First-principles data

Within rev-vdW-DF2, the reaction HF* → F* + H* on Si-terminated C54-TiSi2(111) precovered with 15.4 F per nm² (periodic surface cell of 1.36 square nanometres) (remark: the layer has a lower arrangement that the search missed; the surface itself rearranges; counts from the reactant's rearranged layer; may include a further rebuilding of the surface) is found to have a r(F···H) of the scissile bond in the transition structure of 1.24 Å, a ν_imag of the transition state (magnitude, slab frozen) of 963 1/cm, a net Bader charge of the adsorbate at the transition state of -0.55 e and a ZPE correction to E_a,fwd of -0.17 eV.
the reaction HF* → F* + H* on Si-terminated tetragonal MoSi2(112) precovered with 9.7 F per nm² (1.24 nm² cell) was studied in rev-vdW-DF2 (remark: the surface itself rearranges; may include a further rebuilding of the surface), where its r(F···H) of the scissile bond in the transition structure equals 1.20 Å, its ν_imag of the transition state (magnitude, slab frozen) equals 1053 1/cm, its net Bader charge of the adsorbate at the transition state equals -0.42 e and its ZPE correction to E_a,fwd equals -0.16 eV.